Calculated properties

When an O atom (bonded to 2 In and 2 Zn; 3.22 Å from the defect) at an O vacancy holding one H (charge +1; as H on metal; the missing O was bonded to 2 In and 1 Zn; nearest metals In at 1.7 Å, In at 2.4 Å, Ga at 3.1 Å, Zn at 3.3 Å and In at 3.6 Å) in underdense amorphous InGaZnO4 of density 4.75 g/cm³ is calculated with DFT (r2SCAN) (remark: such values missed their lab check; a learned potential made the glass), the electric quadrupole coupling constant C_Q of the O-17 nucleus is 2.83 MHz and the asymmetry parameter η of the electric field gradient tensor is 0.17.

When an O atom (bonded to 1 In and 2 Zn at 1.87 to 2.00 Å) in amorphous indium gallium zinc oxide with an atomic ratio of In:Ga:Zn = 3:1:2 (melt-quench model no. 5, without defects) is calculated with DFT (r2SCAN) (remark: such values missed their lab check; a learned potential made the glass), the electric quadrupole coupling constant C_Q of the O-17 nucleus is 3.96 MHz and the asymmetry parameter η of the electric field gradient tensor is 0.25.